Calculated properties

## X1-Y$_2$SiO$_5$, Fe replacing Y, atomic position 4e: 0.03, 0.13, 0.23
r²SCAN with HSE06 band edges results
ZPL (h⁺ capture at q = -1): 3.41 eV
relaxation energy for hole capture in charge state -1: 1.08 eV
mean phonon energy of the q → q + 1 hole-capture transition with q = -1: 60 meV
lower bound on the electron–phonon coupling strength (Huang–Rhys S) for hole capture at defect charge -1: 18.0
classical hole capture barrier (q = -1): 1.25 eV
emission peak energy for radiative hole capture in charge state -1: 2.33 eV

## BaSr2O3 [Immm], Li on Sr's site
r²SCAN with HSE06 band edges results
remark: further charges may be stable
zero-phonon line energy E$_{ZPL}$ for capture of an electron by the defect with charge 0: 3.41 eV
E$_{rel}$ (e⁻ capture at q = 0): 0.79 eV
average phonon energy for electron capture in charge state 0: 39 meV
lower bound on the HR factor for electron capture at charge 0: 20.3
classical NMP barrier (e⁻ capture, initial charge state 0): 2.18 eV
emission maximum assuming radiative electron capture by a center of charge 0: 2.62 eV

## Al$_2$CS [P-4m2], vacancy on the C sublattice
r²SCAN with HSE06 band edges results
remark: further charges may be stable
zero-phonon line energy E$_{ZPL}$ for capture of an electron by the defect with charge +4: 0.92 eV
E$_{rel}$ (e⁻ capture at q = +4): 0.74 eV
average phonon energy for electron capture in charge state +4: 28 meV
lower bound on the HR factor for electron capture at charge +4: 26.6
classical NMP barrier (e⁻ capture, initial charge state +4): 0.01 eV

## ordered BeGeAs$_{0.5}$P$_{1.5}$ [C2], vacancy on the P sublattice, on the 2b lattice site at 0, 0.78, 0.5
r²SCAN with HSE06 band edges results
zero-phonon line energy E$_{ZPL}$ for capture of an electron by the defect with charge +1: 0.83 eV
E$_{rel}$ (e⁻ capture at q = +1): 0.16 eV
average phonon energy for electron capture in charge state +1: 36 meV
lower bound on the HR factor for electron capture at charge +1: 4.4
classical NMP barrier (e⁻ capture, initial charge state +1): 0.70 eV
emission maximum assuming radiative electron capture by a center of charge +1: 0.67 eV

## NaCl-type CaSe, As replacing Se
r²SCAN+rVV10 with HSE06 band edges results
zero-phonon line energy E$_{ZPL}$ for capture of an electron by the defect with charge 0: 1.93 eV
E$_{rel}$ (e⁻ capture at q = 0): 0.44 eV
average phonon energy for electron capture in charge state 0: 28 meV
lower bound on the HR factor for electron capture at charge 0: 15.8
classical NMP barrier (e⁻ capture, initial charge state 0): 1.27 eV
emission maximum assuming radiative electron capture by a center of charge 0: 1.49 eV

## ordered Mg$_{0.75}$Zn$_{0.25}$O [Cm], Li replacing Mg, site 2a: 0.25 0 0.92
r²SCAN with HSE06 band edges results
remark: further charges may be stable
zero-phonon line energy E$_{ZPL}$ for capture of an electron by the defect with charge 0: 2.80 eV
E$_{rel}$ (e⁻ capture at q = 0): 1.09 eV
average phonon energy for electron capture in charge state 0: 59 meV
lower bound on the HR factor for electron capture at charge 0: 18.5
classical NMP barrier (e⁻ capture, initial charge state 0): 0.67 eV
emission maximum assuming radiative electron capture by a center of charge 0: 1.71 eV

## α-LaB$_3$O$_6$, F replacing O, 8f site at (0.2, 0.42, 0.5)
r²SCAN with HSE06 band edges results
ZPL (h⁺ capture at q = -1): 4.54 eV
relaxation energy for hole capture in charge state -1: 2.64 eV
mean phonon energy of the q → q + 1 hole-capture transition with q = -1: 84 meV
classical hole capture barrier (q = -1): 0.34 eV
emission peak energy for radiative hole capture in charge state -1: 1.90 eV
photoluminescence linewidth at 300 K for recombination of a valence-band hole with the defect in charge state -1: 1.15 eV

## Mg3Se2S [Cc], Fe on Mg's site, site 4a at 0.0 0.24 0.51
r²SCAN+rVV10 with HSE06 band edges results
zero-phonon line energy E$_{ZPL}$ for capture of an electron by the defect with charge +1: 2.35 eV
E$_{rel}$ (e⁻ capture at q = +1): 0.37 eV
average phonon energy for electron capture in charge state +1: 36 meV
lower bound on the HR factor for electron capture at charge +1: 10.1
classical NMP barrier (e⁻ capture, initial charge state +1): 2.69 eV
emission maximum assuming radiative electron capture by a center of charge +1: 1.99 eV